First-principles data

We ran r2SCAN on a Zn atom (bonded to 4 O; 3.14 Å from the defect) at interstitial H (charge -1; as a hydroxyl; nearest metals Zn at 2.4 Å, Zn at 2.5 Å, Zn at 2.6 Å, Zn at 2.6 Å and Zn at 2.8 Å) in amorphous Ga-Zn oxide (Ga:Zn = 1:5) (remark: not checked against measurements; a learned potential made the glass; it may ionize in a larger cell; metals trap two of the electrons, and in HSE06 such forms are almost never as stable as charge +1; includes a lasting rearrangement of the glass; without the cell's charged background, about 0.2 eV higher per unit of positive charge; with the core hole its sign may differ) and found that its Zn 1s binding energy shift in the initial-state approximation, relative to the Zn mean in the pristine film is 0.11 eV and its initial-state Zn 1s core-level binding energy shift relative to the same atom in the defect-free structure is 0.34 eV.